Computed values

With ωB97M-V on a saddle from the learned potential OrbMol-v2, we obtain for the gas-phase addition reaction between MoO$_2$(acac)2 and NH$_3$ that gives Mo(NH$_2$O)(acac)2(OH) (acac: acetylacetonate) (remark: not checked against measurements; DFT didn't confirm this saddle) an electronic energy of the transition state for step 2 of 2 on the singlet pathway relative to the separated reactants of 244.6 kJ/mol. Calculations on the gas-phase ligand exchange MoO2(C2H5)Br + Zn(C2H5)2 → MoO2(C2H5)2 + Zn(C2H5)Br with ωB97M-V on a saddle from the learned potential OrbMol-v2 (remark: not checked against measurements; DFT didn't confirm this saddle) yield a relative electronic energy ΔE of the singlet TS (separated reactants as zero) of -29.8 kJ/mol. With PBE0-D3(BJ) on a saddle from the learned potential OrbMol-v2, we obtain for the gas-phase insertion reaction of SiCl$_2$ with MoBr$_4$ giving Mo(SiBrCl$_2$)Br$_3$ (remark: not checked against measurements; DFT didn't confirm this saddle) a relative electronic energy of the TS of elementary step 2 of 2, triplet path, referenced to infinitely separated reactants of -106.0 kJ/mol.